Simulation summary

hexagonal lanthanum(III) oxide (space group P3̄m1), (Ge_La + Oᵢ) complex, most favourable atomic arrangement for each defect charge by DFT (r2SCAN) (remark: not checked against measurements) → ΔV_rel (q = +2, E_F = E_V) 8.4 Å^3, defect relaxation volume in charge state +2 at E_F = E_CBM 9.0 Å^3
antiferrodistortive strontium titanium oxide, Mn_Ti, charge 0, spin 3/2, about C1 symmetry, nucleus: O with 1 Mn at 1.88 Å, 1 Ti at 2.04 Å and 3 Sr at 2.65 to 2.78 Å, 1.88 Å from the atom with the most spin by hybrid DFT (HSE06) (remark: some of the distortion may be the host's own; its structure isn't quite that of the measured centre) → ¹⁷O isotropic hyperfine coupling constant 0.26 MHz, anisotropic part b of the ¹⁷O hyperfine interaction (A∥ = a_iso + 2b) 3.95 MHz, e²qQ/h for ¹⁷O -5.05 MHz, EFG asymmetry parameter η 0.01, Voronoi atomic spin population ρ 0.019 electrons, l = 1 component of the spin population in the atom's PAW sphere 0.004 electrons
Mn at the Σ11 (332)[1-10] symmetric tilt grain boundary in bcc Mo, substituting for Mo, 1.07 solute atoms per nm² by DFT (r2SCAN) → min. Mn-Mo interatomic distance, d_min 2.50 angstrom, Bader partial charge on the Mn solute -0.04 e, change in grain boundary normal expansion with respect to the clean boundary -0.04 angstrom
diamond (carbon), (Be_C + V_C) complex, charge -1, spin 1/2, about Cs symmetry, nucleus: C with 4 C at 1.51 to 1.55 Å, 1.51 Å from the atom with the most spin by DD-PBE0 on HSE06 geometries → isotropic ¹³C hyperfine coupling constant -16.3 MHz, b(¹³C) (where A∥ = a + 2b) 1.08 MHz, Voronoi atomic spin population ρ -0.002 electrons
amorphous oxide with a metal composition of In:Ga:Zn = 2:1:1, In atom (bonded to 7 O; 3.69 Å from the defect) at an O vacancy (charge 0; the missing O was bonded to 1 In and 2 Ga; nearest metals Ga at 1.1 Å, Ga at 1.7 Å, In at 2.6 Å, In at 3.0 Å and Zn at 3.3 Å) by LAK on r2SCAN geometries (remark: such values missed their lab check, which had only other elements; a learned potential made the glass) → ¹¹⁵In quadrupolar coupling constant C_Q 226 MHz
clean (001) surface of GaAs in the c(4×4)β structure, neutral Te atom on As's site, in-plane supercell area 1.28 nm² by r2SCAN+rVV10 (remark: this method missed its lab check; may include the trapping of the dopant's carrier) → layer-8-to-surface segregation energy, negative if favored -0.66 eV, segregation energy from the eighth atomic layer to the second atomic layer (a fourfold site next to two anions) (negative if favourable) -0.49 eV, segregation energy from the eighth atomic layer to the second atomic layer (a threefold site next to one anion) (negative if favourable) -1.08 eV, segregation energy to the fourth atomic layer, referenced to the eighth layer (negative if favorable) -0.42 eV, 8th-to-6th-layer segregation energy (negative if favourable) -0.14 eV
reaction cyclo[C(CH3)(NCH3)N(CH3)SiH]* → SiHN(C(CH3)(NCH3))(CH3)* on Ni/Si-terminated NiSi(010) (axes b < a < c) by harmonic transition-state theory on optB88-vdW//rev-vdW-DF2 (remark: the same calculation in rev-vdW-DF2 missed its lab check on barriers) → log10 of the forward rate constant in s⁻¹ at 200 °C 11.3, log10 of the forward rate constant in s⁻¹ at 300 °C 11.6, log10 of the forward rate constant in s⁻¹ at 400 °C 11.8, log10(k_−1/s⁻¹), reverse step, T = 300 °C 6.6
B_Si near the HfO₂/Si(001) interface, a-HfO₂, 0.0 Å from interface 1 = upper Si(001) surface in contact with HfO₂ by TASK (remark: one site in one model; shallow levels aren't counted; includes a wider rearrangement of the stack) → energetically favored charge state with E_F at the VBM of silicon 1 e, stable charge q with the Fermi energy at the bottom of the Si conduction band -1 e
wurtzite AlN (space group P63mc), B on Al's site next to Si on Al's site, charge 0, spin 1/2, about C1 symmetry, nucleus: Al with 4 N at 1.88 to 1.94 Å and 1 B at 2.46 Å, 2.46 Å from the atom with the most spin by r2SCAN on HSE06 geometries → quadrupole coupling constant C_Q(²⁷Al) -2.04 MHz, Voronoi atomic spin population ρ 0.068 electrons
gaseous Ga(iPr-guan)3, from the crystal with space group P-1, 2 formula units per primitive cell, hypothetical packing copied from the In analogue by rev-vdW-DF2 → lowest harmonic wavenumber 43 cm⁻¹
single chlorine adatom on a bare InP(110) surface by transition-state theory on rev-vdW-DF2 with r2SCAN+rVV10's prefactor (remark: the same calculation in r2SCAN+rVV10 missed its lab check on barriers) → surface-diffusion hop rate per path, lowest-barrier direction, 25 °C 1.9e+08 s⁻¹, surface-diffusion hop rate per path, lowest-barrier direction, 100 °C 1.2e+09 s⁻¹, surface-diffusion hop rate per path, lowest-barrier direction, 250 °C 9.7e+09 s⁻¹, surface-diffusion hop rate per path, lowest-barrier direction, 400 °C 3.1e+10 s⁻¹
c-boron nitride, (Mg_B + V_B) complex, charge -1, spin 1/2, about C1 symmetry, nucleus: N with 3 B at 1.51 to 1.53 Å, with the most spin by r2SCAN on HSE06 geometries (remark: the ground state is unsure) → ¹⁴N nuclear quadrupole coupling constant 1.56 MHz, Voronoi atomic spin population ρ 0.540 electrons
an extra Be atom in amorphous TaC, relaxed from the largest voids, mean over sites by DFT (r2SCAN) (remark: a learned potential made the glass) → local magnetic moment of Be in the relaxed position 0 μ_B, separation of the beryllium atom from its closest neighbor in the relaxed state 1.79 angstrom
amorphous InZnO_x (In/Zn = 1/5), O atom (bonded to 1 In and 3 Zn at 1.93 to 2.13 Å), defect-free, melt-quenched sample 5 by HSE06 on r2SCAN geometries (remark: such values missed their lab check; a learned potential made the glass) → ¹⁷O quadrupole coupling constant (C_Q) -0.83 MHz
initially bare Rh(111), after adsorbing 5.4 F per nm², 0.75 nm² cell by r2SCAN+rVV10 (remark: r2SCAN+rVV10's magnetism here may be an artefact) → number of cleaved back bonds in the supercell 0
Ga on Hf's site in amorphous Hf41Si11N48, mean over sites by PBEsol on r2SCAN geometries (remark: not checked against measurements; a learned potential made the glass; some hops differ from the host atom's; only 1 site gave a value; sites were chosen for an easy hop of the host's atom) → vacancy binding energy, E_b, with a neighbouring Hf vacancy (positive if attractive) -0.13 eV, ΔQ relative to Hf self-diffusion (ΔE_m − E_b, vacancy mechanism, E_b > 0 for attraction) -0.89 eV
alpha-quartz SiO2 (space group P3221), C on O's site next to interstitial Cu, net spin 0 μB at charge +3 and 1 μB at charge +2, in a metastable form at charge +2 by hybrid DFT (HSE06) (remark: the same atoms are lower as another defect; the pair isn't bound at some charges; an unsure charge correction) → mass-weighted lattice relaxation ΔQ between the +3 and +2 charge states 7.02 amu^½ Å, max. atomic displacement, +3/+2 0.81 angstrom
the gas-phase addition RuO4 + HF → RuO3(OH)F by transition-state theory with Eckart tunneling on ωB97M-V//ωB97X-D3(BJ) (remark: not checked against measurements; may be far slower at low pressure) → log10(k_∞/cm³ molecule⁻¹ s⁻¹) at 100 °C -27.3, log10(k_∞/cm³ molecule⁻¹ s⁻¹) at 200 °C -24.2, log10(k_∞/cm³ molecule⁻¹ s⁻¹) at 300 °C -22.1, log10(k_∞/cm³ molecule⁻¹ s⁻¹) at 400 °C -20.6
amorphous oxide with a metal composition of In:Ga:Zn = 2:3:1, In atom (bonded to 6 O; 3.09 Å from the defect) at interstitial H (charge -1; as H on metal; nearest metals In at 1.9 Å, In at 2.0 Å, Ga at 2.7 Å, In at 3.1 Å and Zn at 3.2 Å) by LAK on r2SCAN geometries (remark: such values missed their lab check, which had only other elements; a learned potential made the glass; usually not the lowest form at this charge; includes a lasting rearrangement of the glass) → ¹¹⁵In quadrupolar coupling constant C_Q -92 MHz
monoclinic hafnium dioxide (space group P2₁/c), (Lu_Hf + V_O) complex, charge -1, on the O site with 4 Hf at 2.14 to 2.25 Å, atom: Lu with 6 O at 2.14 to 2.29 Å, part of the defect by DFT (r2SCAN) (remark: the vacancy's electrons may be shared out unevenly) → ground-state q_Bader(Lu) 2.09 e
amorphous GaZnO_x (Ga/Zn = 5/1), O atom (bonded to 2 Ga and 1 Zn; 3.46 Å from the defect) at an O vacancy (charge 0; the missing O was bonded to 1 Ga and 2 Zn; nearest metals Ga at 1.5 Å, Zn at 1.6 Å, Zn at 2.5 Å, Ga at 3.2 Å and Ga at 3.5 Å) by LAK on r2SCAN geometries (remark: such values missed their lab check; a learned potential made the glass) → ¹⁷O quadrupole coupling constant (C_Q) 4.54 MHz
Mo₃Al intermetallic (space group Pm3̄n), bismuth diffusing by the vacancy mechanism, substitutional on the Mo site, paired with a Mo vacancy, chemical potentials limited by the elemental phases or spontaneous vacancy formation, competing compounds neglected by RPBE on r2SCAN geometries (remark: the same calculation in r2SCAN missed its lab check; an upper bound; diffusion in real samples may be far faster) → diffusion activation energy at the equilibrium vacancy concentration under Mo-rich conditions 4.96 eV, diffusion activation energy at the equilibrium vacancy concentration under Al-rich conditions 4.65 eV
[Fe(H₃SiO₄)(OH)(H₂O)₄]⁰(aq), octahedral, quintet, ligand bound by 1 O, protonated at O ×3; ligand, in any protonation state: silicate by ωB97M-V/SMD//B3LYP-D4 with 12 explicit outer waters → total intrinsic atomic orbital (IAO) charge on the outer waters 0.06 e
magnesium aluminate spinel (space group Fd$\bar{3}$m, cubic), Bi replacing Al by hybrid DFT (HSE06) (remark: a further charge may be stable) → most positive thermodynamically stable charge state 2 e, lowest stable charge state q -3 e